rev-vdW-DF2 run on dissociation of adsorbed NbCl₅ into adsorbed NbCl₄ and Cl on the H-covered, Si-terminated NbSi₂(101̄2) surface (9.8 H nm⁻²), 1.53 nm² cell (remark: the surface itself rearranges; the layer rearranges into a higher form than its reference, and a lower one may exist) finished: dTS(Nb-Cl), breaking bond = 3.21 Å, magnitude of the imaginary frequency at the transition state in the rigid-slab approximation = 106 cm⁻¹, net Bader charge of the adsorbate at the transition state = -1.35 e, zero-point energy correction to the forward activation energy = -0.01 eV
RPBE ΔSCF on r2SCAN+rVV10 geometries run on clean Ta(110) surface, O atom (bonded to C, and to 3 Ta of the surface) of intact adsorbed acetic acid, coverage 0.81 per nm² (remark: at best metastable, as a reacted form is lower) finished: EB(O 1s) (EF = 0, calibrated to one experimental line) = 532.15 eV
RPBE on r2SCAN geometries run on IrSi [Pnma], Os on Ir's site, rich limits set by the pure elements or spontaneous vacancies, ignoring other compounds (remark: not checked against measurements) finished: Os impurity formation energy in the Ir-rich limit, referenced to bulk Os = 0.93 eV, Os impurity formation energy in the Si-rich limit, referenced to bulk Os = -0.40 eV
hybrid DFT (HSE06) run on BN [F-43m], Be on B's site next to Be on B's site, in its lowest form at each charge (remark: the spin is unsure; not checked against measurements) finished: lowest principal value of the force dipole tensor at defect charge q = 0 (positive when it dilates the crystal) = 3.7 eV, median of the three elastic dipole tensor eigenvalues for the defect with charge 0 (positive when the crystal tends to expand) = 18.2 eV, maximum eigenvalue of the elastic dipole tensor Pij for q = 0 (positive = expansive) = 18.8 eV
r2SCAN molecular dynamics run on initially bare Mo(110), then modified (added H: 14.3 per nm²), recoil ejection of MoH from the surface, kick along the outward normal to the group MoH as a whole with ligands that it shared with its neighbours, which has 10 Mo-Mo, 2 Mo-H and 2 H-Mo bonds to the surface and whose Mo lies 1.08 Å below the highest atom, 0.84 nm² cell at 0 K, one trajectory after a recoil of 8.426 eV, the departing fragment being the kicked atoms with any ligands that hung on them, less any that have broken away finished: decelerating force on the departing fragment at 13.99 fs = 3.37 eV/Å, decelerating force on the departing fragment at 27.19 fs = 2.60 eV/Å, decelerating force on the departing fragment at 42 fs = 2.09 eV/Å, decelerating force on the departing fragment at 60.69 fs = 2.58 eV/Å, decelerating force on the departing fragment at 80.46 fs = 2.44 eV/Å, decelerating force on the departing fragment at 109.06 fs = 1.80 eV/Å
rev-vdW-DF2 run on elementary step AlBr₂* + * → AlBr* + Br* on W(110) finished: dTS(Al-Br), breaking bond = 3.41 Å, net Bader charge of the adsorbate at the transition state = -0.02 e
HSE06 ΔSCF run on amorphous SiO₂ capped with amorphous Al₂O₃, O atom (bonded to 1 H at 0.96 Å, 1 Si at 1.71 Å and 1 Al at 1.83 Å; bonded to the added H; 0.4 Å into the amorphous Al2O3 from the interface) at an O vacancy with added 2 H (charge +2; 0.4 Å into the amorphous Al2O3 from the interface) in a stack (remark: atoms' shifts narrowly missed their lab check; one small model of the interface; includes a wider rearrangement of the stack) finished: ΔEB(O 1s) referenced to the average line position inside the a-Al₂O₃ layer without the defect = 3.34 eV
r2SCAN with half a core hole run on amorphous In-Ga-Zn oxide (In:Ga:Zn = 4:1:1), O atom (neighbours Ga at 1.82 Å (which has 4 O), In at 2.10 Å (4 O), In at 2.14 Å (5 O); 2.39 Å from the defect) at an O vacancy (charge 0; the missing O was bonded to 2 In and 1 Ga; nearest metals Ga at 1.6 Å, In at 1.8 Å, In at 2.5 Å, In at 3.3 Å and In at 3.5 Å), 1 eV broadening, energy scale calibrated to ZnO's measured peak (remark: not checked against measurements; a learned potential made the glass) finished: absolute height of the 1st of 2 peaks in the oxygen K-edge absorption spectrum = 1.19 Mb, O K-edge XAS peak cross-section (peak 2 of 2) = 0.49 Mb
r2SCAN+rVV10 run on hydroxylated m-ZrO₂(001) with 7.5 bridging OH/nm², band of the O-H stretch of hydrogen-bonded OH bonded to two Zr (the lower in wavenumber of 2 such; one mode per cell) at the reacting site after the step O-H* + MoO2Cl2 → O-MoO2Cl* + HCl, 1.1 nm² cell (remark: such values missed their lab check in r2SCAN+rVV10; the product may have lower forms) finished: harmonic vibrational wavenumber ν̃ = 3196 cm⁻¹, harmonic frequency ω of the deuterated analog (D for H) = 2329 cm⁻¹
RPBE//rev-vdW-DF2 run on the reaction Rh(CH2CHCH2)3* → Rh(CH2CHCH2)2* + CH2CHCH2* on Rh(111) precovered with 3.8 I per nm², 1.57 nm² cell (remark: any barrier to entering the layer is left out; only an estimate, as no saddle converged) finished: saddle-point energy with respect to the gaseous reactant = 1.07 eV
r2SCAN+rVV10 run on wurtzite Zn₀.₆₇Mg₀.₃₃O with scandium substituted on 12.5% of cation sites and a compensating cation-vacancy concentration of 6.25% of cation sites, stress-free, one quasi-random Zn23Mg16Sc6O48 cell finished: V/N_cation = 23.68 Å³, unit-cell c/a ratio = 1.466, ū (cell-averaged internal parameter) = 0.4212
hybrid DFT (HSE06) run on AlN, Hg_{Al}, charge +1, spin 1, about Cs symmetry, nucleus: N with 3 Al at 1.85 to 1.90 Å and 1 Hg at 2.11 Å, 3.52 Å from the atom with the most spin, mean of 2 alike finished: isotropic hyperfine parameter A_iso of ¹⁴N = 1.26 MHz, axial part b of the ¹⁴N hyperfine interaction (A∥ = a_iso + 2b) = 3.94 MHz, quadrupolar coupling constant CQ for nitrogen-14 = 3.03 MHz, asymmetry of the EFG tensor = 0.08, Voronoi spin population of the atom = 0.175 electrons, local s-channel spin population (PAW-sphere projection) = 0.003 electrons